First-principles data

When a Hg-on-In substitution (Hg_In) in ZnIn2 (space group No. 225) (1 out of 16) is calculated with HSE06, the energy of substitution is 0.0 eV.

When a (1 1 0)-oriented surface of Ca2BiF (space group No. 14) (10.6 Å thick film) is calculated with PBEsol, the EA is 3.1 eV.

When a (0 1 0)-oriented surface of MgMnZn6 (space group No. 38) (4.1 Å thick film) is calculated with PBEsol, the work function Φ is 4.2 eV.

We ran HSEsol on the (001) surface of Y2InN (space group Cmcm) (7.2 Å film) (remark: doubtful: it includes the strain energy of another functional's geometry) and found that its surface energy per unit area is 1.1 J m-2.

When a neutral S self-interstitial (S_i) in Y8GeSe3S3 (space group No. 166) (30-atom simulation cell) is calculated with PBEsol, the density of states within about 0.4 eV of the Fermi energy is 0.390 states/eV per atom.

When Cu9Al2In (space group Immm) is calculated with PBEsol, the cell volume per atom is 13 Å^3/atom.

When NbMoWSe6 (space group No. 8) is calculated with HSE06+D3(BJ) (remark: doubtful: it includes the strain energy of another functional's geometry), the excess enthalpy over a mechanical mixture of Cm NbMo2Se6 and Cm NbW2Se6 is -0.824 meV atom⁻¹.

We ran r2SCAN on a (1 1 0)-oriented surface of Pt4PdZn5 (space group No. 123) (4.0 Å thick film) and found that its density of states within about 0.2 eV of the Fermi energy is 0.316 states/eV per atom.